Crystal & Space group & Case & Method & Remark & Result \\
\hline
InGaZnO$_{4}$ (amorphous) & - & O atom (neighbours Ga at 1.89 Å (which has 4 O), Zn at 2.11 Å (5 O), In at 2.15 Å (5 O), In at 2.54 Å (6 O); 2.41 Å from the defect) at interstitial H (charge -1; as H on metal; nearest metals Zn at 1.8 Å, Ga at 1.8 Å, In at 2.1 Å, In at 2.7 Å and Zn at 3.1 Å) & HSE06 on r²SCAN geometries & such values missed their lab check; a learned potential made the glass; usually not the lowest form at this charge; the sign means little, as η is near 1 & C_Q(¹⁷O) 4.02 MHz; quadrupolar asymmetry parameter η$_{Q}$ 0.81 \\
H-covered Ge(001) 2×1 with one C atom bonded to the first atom as its dimer partner & - & reaction H* + H* → H2(g) (recombinative desorption) at neighbouring atoms of two dimers in one row (Ge-H and Ge-H), lateral cell area of 2.56 nm² & HSE06-D3(BJ)//r²SCAN+rVV10 & r2SCAN+rVV10 missed its lab check on barriers & reaction barrier 1.77 eV; ΔE‡_rev (adsorbed products) 0.21 eV \\
a-In-Ga-O (cation ratio In:Ga = 3:1) & - & O atom (bonded to 3 In; 3.48 Å from the defect) at an O vacancy holding one H (charge +1; as H on metal; the missing O was bonded to 2 In and 1 Ga; nearest metals Ga at 1.8 Å, In at 2.6 Å, In at 2.6 Å, Ga at 2.9 Å and In at 3.6 Å) & HSE06 on r²SCAN geometries & such values missed their lab check; a learned potential made the glass & C_Q(¹⁷O) 5.75 MHz \\
amorphous Si$_{3}$N$_{4}$ film surface with NH$_{2}$ and NH site densities of 4.3 and 4.3 nm⁻², respectively & - & diethyl disulfide adsorbed, in-plane cell area 1.16 nm², pressure of the gas 10 Pa & transition-state theory on ωB97M-V//r²SCAN+rVV10 & not checked against measurements; one patch of a glass that a learned potential made; the slab has a lower form & log10 of the fractional coverage of physisorbed or chemisorbed intact molecules in equilibrium with the gas at 250 °C, not counting reactions -6.1 \\
gaseous MoSCl2 & - & name: dichlorosulfidomolybdenum & PBE0-D3(BJ)//ωB97X-D3(BJ) & not checked against measurements & vertical IE 8.99 eV; adiabatic ionization potential 8.74 eV; EA_v 2.22 eV; adiabatic electron affinity EA_ad 2.49 eV; vertical detachment energy of the anion 2.68 eV \\
SO$_{4}$(2−) (solvent: water) & - & singlet; ligand, in any protonation state: sulfate & B3LYP-D4/C-PCM with no outer waters & - & harmonic frequency of the highest-energy normal mode 1027 cm-1 \\
conversion of adsorbed CH$_{3}$C(O)CHCHCHCH and adsorbed oxygen into adsorbed CH$_{2}$C(O)CHCHCHCH and adsorbed OH on Ir(211) & - & - & rev-vdW-DF2 & not checked against measurements & ΔE$_{r}$ (each adsorbed species calculated separately) -0.35 eV \\
N_O defect in a-In-Ga-Zn-O with a cation ratio of In:Ga:Zn = 3:2:1 & - & host O site with Ga/Zn/Zn/In neighbours originally at 1.87/2.04/2.09/2.10 Å & DD-PBE0 & a learned potential made the glass; not checked against measurements, and a related check on crystals missed; a single hole may be bound too weakly; one site in one model & (0/-) defect level below the bottom of the conduction band 1.56 eV; (0/-) defect level above the top of the valence band 1.83 eV \\
amorphous In-Ga-Zn oxide (In:Ga:Zn = 1:3:2) & - & O atom (bonded to 1 In, 1 Ga and 3 Zn at 2.01 to 2.31 Å), defect-free, quenched sample 3 & LAK on r²SCAN geometries & such values missed their lab check; a learned potential made the glass & C_Q(¹⁷O) 1.63 MHz \\
gaseous NHiPr & - & name: isopropylaminyl radical & binary-encounter-Bethe (BEB) theory on Hartree-Fock orbitals with an ωB97M-V threshold & its ionization threshold is unsure & peak electron-impact total ionization cross section (TICS) 9.87 Å² \\
gaseous SiHClI2⁺ & - & doublet, rearranged, cation of: chlorodiiodosilane & ωB97X-D3(BJ) & - & r(Si-H) 1.463 Å; r(Si-Cl) 1.982 Å; minimum Si-I distance 2.435 Å \\
oxygen interstitial close to the amorphous HfO$_{2}$/amorphous InGaZnO$_{4}$ interface & - & 1.8 Å into the amorphous HfO2 from interface 1, bonded to 3 Hf at charge +2, bonded to 1 Ga + 2 Hf + 1 In at charge -2 & HSE06 & one site in one model; a metastable level; the defect moves or rebonds away from this site; not converged with the cell's size; this method missed its lab check & E$_{t}$ − E$_{v}$ (+2/+1), a-InGaZnO$_{4}$ 2.07 eV; separation between the amorphous InGaZnO$_{4}$ conduction-band edge and the +2/+1 trap level, E$_{C}$ − E$_{t}$ 0.56 eV; E$_{t}$ − E$_{v}$ (+2/+1), a-HfO$_{2}$ 1.75 eV; separation between the amorphous HfO$_{2}$ conduction-band edge and the +2/+1 trap level, E$_{C}$ − E$_{t}$ 3.80 eV \\
α-Ga$_{2}$O$_{3}$ & R$\bar{3}$c & Ta at an interstitial site, chemical potentials referenced to the elemental phases & r²SCAN with HSE06 band edges & a lower state may be missing; an unsure finite-size correction; not checked against measurements & ΔH$_{f}$ (E$_{F}$ = E$_{VBM}$ + E$_{g}$/2) -1.67 eV; favoured charge state with the Fermi energy at the middle of the band gap 5 e \\
substrate-free HfO$_{2}$ film 8 cation layers thick, cut parallel to the (110) plane of the monoclinic P21/c crystal & - & each surface carrying 1 added H$_{2}$O per 38 Å² & r²SCAN+rVV10 & this method missed its lab check & γ$_{surf}$ (mean of both faces, relative to the crystal and free H2O at 0 K) 1.00 J/m2; ΔE$_{ads}$ per H$_{2}$O vs. the bare slab (exothermic if negative) -2.130 eV \\
H-covered Si$_{0.5}$Ge$_{0.5}$(100) surface (2×1, 1 H on each dimer atom) & - & etch step (*Ge)(*GeH)(*Si)Si(OH) + H2O(g) → (*Ge)(*GeH)Si(OH)2 + *SiH (H2O breaking the Si-Si back bond), Si site, nearest neighbors before the step: O 1.66 Å, Si 2.36 Å, Ge 2.40 Å, Ge 2.47 Å, bond broken: 2.36 Å, cell area: 1.22 nm² & rev-vdW-DF2//r²SCAN+rVV10 & r2SCAN+rVV10 missed its lab check on barriers; one random arrangement of the alloy & ΔE‡ relative to the adsorbed reactants 1.54 eV; TS energy relative to isolated reactants 1.05 eV; activation energy of the reverse reaction 1.47 eV \\
tetragonal P4mm PbTiO$_{3}$(001) ferroelectric capacitor with Pt(001) electrodes under short-circuit boundary conditions & - & 17 cation planes thick, ending in PbO, fcc Pt strained to fit the film, single domain, with Ba in place of all the outermost cations at its top interface & PBEsol on r²SCAN+rVV10 geometries & not checked against measurements; carriers spilled into the film in r2SCAN+rVV10, so barriers and fields reflect a pinned band edge, not the interface; an interface reacted & shift in the average of the top and bottom electron barriers on switching the polarization from down to up -0.60 eV \\
gaseous AlH(NHMe) & - & name: hydrido(methylamido)aluminium & ωB97X-D3(BJ) & - & zero point energy (ZPE) 1.646 eV; lowest harmonic wavenumber ν̃_min 171 cm-1; max. harmonic vib. freq. 3621 cm-1 \\
CCHCHCCC/Ru(10$\bar{1}$1) & - & - & rev-vdW-DF2 & - & closest C(ads)–Ru(surf) contact 2.06 Å; d$_{max}$(C-C) within the adsorbate 1.45 Å; C-H bond length of the adsorbed species 1.09 Å \\
4H-CSi & P6$_{3}$mc & C monovacancy neighboring a substitutional O impurity at the C site, 4H polytype, charge -1, spin 1/2, on the hexagonal site of C and the quasi-cubic site of C, about Cs symmetry, nucleus: C with 4 Si at 1.86 to 1.93 Å, 3.91 Å from the atom with the most spin & r²SCAN on HSE06 geometries & - & ∫(ρ↑ − ρ↓) dV over the atom's Voronoi cell 0.003 electrons \\
interstitial H in a non-crystalline In-Ga-Zn mixed oxide (In:Ga:Zn = 2:2:1 by moles of metal) & - & averaged across samples & HISS & a learned potential made the glass; the activation energy is too high, to judge by measurements & percolation barrier for migration, referenced to the deepest site, charge +1 1.51 eV \\
Pca2₁ HfO$_{2}$ with Lu on 12.5% and Ta on 12.5% of the cation sites & - & no applied stress, random alloy modelled by one Hf$_{24}$Lu$_{4}$Ta$_{4}$O$_{64}$ SQS, single-domain, axis convention: 1 the longest axis, 3 parallel to P on the fluorite-referenced branch & LDA & not checked against measurements & stiffness tensor element c$_{44}$ 93 GPa; stiffness tensor element c$_{55}$ 97 GPa; stiffness tensor element c$_{66}$ 139 GPa \\
a-In-Zn-O (cation ratio In:Zn = 2:1) & - & O atom (of a hydroxyl; neighbours In at 2.17 Å (which has 5 O), In at 2.19 Å (6 O); H at 0.991 Å; 0.99 Å from the defect) at interstitial H (charge +1; as a hydroxyl; nearest metals In at 2.4 Å, In at 2.7 Å, In at 2.8 Å, In at 2.9 Å and In at 3.3 Å) & HSE06 ΔSCF on r²SCAN geometries & a learned potential made the glass; without the cell's charged background, about 0.2 eV higher per unit of positive charge & ΔBE(O 1s) relative to the O mean in the defect-free film 0.94 eV \\
CoH(PF$_{3}$)$_{2}$(ads) → CoH(PF$_{3}$)(ads) + PF$_{3}$(ads) on mixed-terminated (Co/Si) CoSi(100) & - & - & rev-vdW-DF2 & this method puts whole depositions too far uphill & ΔE$_{r}$ (each adsorbed species calculated separately) -0.28 eV \\
a-In–Ga–Zn–O with cation ratio In:Ga:Zn = 4:1:1 & - & O atom (bonded to 2 In and 1 Zn at 1.91 to 2.11 Å), no defects, quench #2 & r²SCAN with semicore states & such values missed their lab check; a learned potential made the glass & C_Q(¹⁷O) 5.57 MHz \\
Si-for-Al substitution at the Σ3 (112)[1$\bar{1}$0] STGB of L1_2 Al$_{3}$Sc & - & Γ = 1/1.64 atoms/nm² & r²SCAN & not checked against measurements; the host has moments that may be an artifact; the cut leaves faces that lie above the crystal's plain ones & Rice-Wang change in work of separation per solute atom, solute left in its as-cleaved position (negative if embrittling) -0.15 eV; W$_{sep}$(segregated) − W$_{sep}$(clean), as-cleaved solute position -0.01 J/m2; solute segregation energy to the free surface of Al$_{3}$Sc, substitutional bulk reference, no migration to another surface site after cleavage (negative favours segregation) -0.81 eV \\
S-site C in free-standing 1T-PtS$_{2}$ single layer & - & - & rev-vdW-DF2 & a lower bound, as the guest's own compounds aren't counted; not checked against measurements & formation energy for q = 0, Pt-rich, with μ_C set by graphite 3.10 eV; formation energy for q = 0, S-rich, with μ_C set by graphite 3.60 eV \\
clean (110) facet of W & - & acetone adsorbed, slab cell with a surface area of 1.13 nm² & r²SCAN+rVV10 & the adsorbed molecule has a nearly broken bond & minimum C(molecule)–W(surface) distance 2.18 Å; minimum O(molecule)–W(surface) distance 2.12 Å; maximum C-O bond strain in the molecule on adsorption 24 %; Bader net charge of the adsorbate -0.99 e \\
Bi-substitutional Cl in freestanding ML BiOCl & - & - & HSE06 & the same atoms are lower as another defect; one charge is never the lowest in HSE06 (negative U); such values missed their lab check & (-/2-) defect level above the top of the valence band 1.15 eV; (-/2-) defect level below the bottom of the conduction band 2.62 eV; position of the -1/-2 defect transition level relative to E$_{vac}$ -7.03 eV \\
a-In–Ga–Zn–O with cation ratio In:Ga:Zn = 3:1:2 & - & In atom (bonded to 6 O at 2.14 to 2.24 Å), no defects, quench #2 & LAK on r²SCAN geometries & such values missed their lab check, which had only other elements; a learned potential made the glass & ¹¹⁵In quadrupolar coupling constant C_Q 135 MHz \\
scission of surface-bound Mo(CO)2(NO) into surface-bound Mo(CO)2 and NO on Mo(321) & - & - & optB88-vdW//rev-vdW-DF2 & the same calculation in rev-vdW-DF2 missed its lab check; the saddle has no imaginary mode on a rigid slab & activation energy from the adsorbed reactant 0.71 eV \\
Si(111), with one H on each top Si atom & - & reaction Si-H* + SiCl4 → Si-SiCl3* + HCl (ligand exchange on a hydrogen-ended surface), 1.15 nm² cell & transition-state theory on HSE06-D3(BJ)//r²SCAN+rVV10 & not checked against measurements & decadic logarithm of the rate of passage over the barrier (s⁻¹ per empty site) starting from gas at 1 Torr and 100 °C -28.0; decadic logarithm of the rate of passage over the barrier (s⁻¹ per empty site) starting from gas at 1 Torr and 200 °C -21.6; decadic logarithm of the rate of passage over the barrier (s⁻¹ per empty site) starting from gas at 1 Torr and 300 °C -17.4; decadic logarithm of the rate of passage over the barrier (s⁻¹ per empty site) starting from gas at 1 Torr and 400 °C -14.4; log10(k/s⁻¹) from the adsorbed state at 100 °C -21.9; log10(k/s⁻¹) from the adsorbed state at 200 °C -14.5 \\
a-SiO$_{2}$ with an OH site density of 4.1 sites/nm² & - & reaction [C8H10O2Si]H* + RuO4 → [C8H10O2Si]ORuO2(OH)* at a full inhibitor layer of trimethoxy(phenyl)silane (bound by SiPh(OMe)3 + H* → SiC8H11O2* + CH4O; 2.1 per nm²), less one molecule per cell,, in-plane cell area 1.45 nm², pressure of the gas 10 Pa & transition-state theory on r²SCAN+rVV10 & not checked against measurements; a lower path may exist; one patch of a glass that a learned potential made; the reference layer relaxed to a lower form; the slab has a lower form; with estimated vibrations & Arrhenius activation energy E$_{a}$ with the adsorbed state as initial state, T = 250 °C 0.97 eV; log10 of the pre-exponential factor for the reaction from the adsorbed state in s⁻¹ at 250 °C 11.7; log10 of the rate constant from the adsorbed state in s⁻¹ at 250 °C 2.4; log10 of the back-reaction rate constant in s⁻¹ at 250 °C -7.8; log10 of the reactive uptake coefficient at 250 °C -8.4 \\